Simulation summary

α-GaN, Cr_Ga center, charge 0, spin 3/2, about C1 symmetry, nucleus: Ga with 4 N at 1.94 to 1.96 Å, 3.16 Å from the atom with the most spin | DD-PBE0 on HSE06 geometries (remark: the isotropic part lacks core polarization) | Fermi contact term for ⁶⁹Ga 18.8 MHz | axial hyperfine coupling constant b of ⁶⁹Ga (with A∥ = a + 2b) 1.06 MHz
β-Ga₂O₃ (C2/m), Cr_Ga center, charge +2, spin 1/2, on the Ga site with 4 O at a mean 1.84 Å, about Cs symmetry, nucleus: Ga with 6 O at 1.91 to 2.14 Å, 3.4 Å from the atom with the most spin, mean of 2 alike | DD-PBE0 on HSE06 geometries (remark: the isotropic part lacks core polarization) | Fermi contact term for ⁶⁹Ga 8.92 MHz | axial hyperfine coupling constant b of ⁶⁹Ga (with A∥ = a + 2b) 0.45 MHz